We ran r2SCAN on MgRuSn [Cmcm] and found that its computed band gap is 0.00 eV.
When Hg<sub>2</sub>AlBr<sub>2</sub>Cl<sub>3</sub> [P2<sub>1</sub>, No. 4] is calculated with r2SCAN+rVV10, the net moment is 0.00 μB per atom.
We ran r2SCAN+rVV10 on a neutral missing S atom in I-Cu<sub>2</sub>WS<sub>4</sub> and found that its change of the net moment by a vacancy is 0.00 μB.
We ran G0W0 from r2SCAN on Sr<sub>2</sub>SbO<sub>2</sub>(PO<sub>4</sub>) [Cmc2<sub>1</sub>, No. 36] and found that its computed band gap by G0W0 is 5.04 eV.
We ran HSE06 on Tm<sub>3</sub>Al<sub>5</sub>O<sub>12</sub> [Pm, No. 6] (remark: 4f levels left out) and found that its computed band gap is 6.83 eV.
When a Ca dopant on a La site in La<sub>2</sub>YTaO<sub>5</sub>Se<sub>2</sub> [Cmcm, No. 63] is calculated with the study of a defect (r2SCAN, along one configuration coordinate), the room-temperature width of the acceptor's emission band is 0.48 eV and the defect's Huang-Rhys factor is 24.1.
We ran r2SCAN+U on MgV<sub>4</sub>O<sub>10</sub>(01-1) [P-1, No. 2] and found that its adsorption energy of H2O on a metal or metalloid ion is -1.16 eV, its adsorption energy of CO on a metal or metalloid ion is -0.50 eV and its adsorption energy of CO on a metal or metalloid ion less that of H2O is 0.65 eV.
When Sr4MgSiTe2Se [P63/mmc] is calculated with G0W0 with spin-orbit coupling, the computed band gap is 1.41 eV.
We ran r2SCAN on Zn<sub>2</sub>Hf<sub>4</sub>N<sub>3</sub> [P-3m1, No. 164] and found that its volume is 13.7 Å³ per atom.
We ran r2SCAN on Sc<sub>7</sub>Fe<sub>6</sub>Ga [R-3, No. 148] and found that its volume is 17.4 Å³ per atom.
We ran HSE06 on K<sub>3</sub>ReO<sub>5</sub> [P3<sub>1</sub>21, No. 152] and found that its net moment is 0.00 μB per atom.
We ran RPBE on RhPd<sub>2</sub>As<sub>6</sub>(001) [Pbca, No. 61] (remark: on (001), S next to Pd, H to As) and found that its barrier to splitting gaseous H2S in RPBE is 0.33 eV and its transition-state energy for splitting H2S in RPBE is 0.33 eV.
When ZrNiGe [P-62m, No. 189] is calculated with r2SCAN, the shear modulus is 70 GPa and the Young's modulus is 183 GPa.
When PmCrO<sub>3</sub> [Pnma, No. 62] is calculated with r2SCAN, the energy of formation is -3.18 eV per atom.
We ran HSE06 on Ba3ZnRuIrO9 [P-3m1] and found that its computed band gap is 1.33 eV.
When Rb<sub>4</sub>La<sub>4</sub>Ta<sub>6</sub>ReSbO<sub>28</sub> [P1, No. 1] is calculated with r2SCANh, the computed band gap with spin-orbit coupling is 1.63 eV, the density is 6.81 g/cm³ and the energy above competing phases is 43 meV/atom.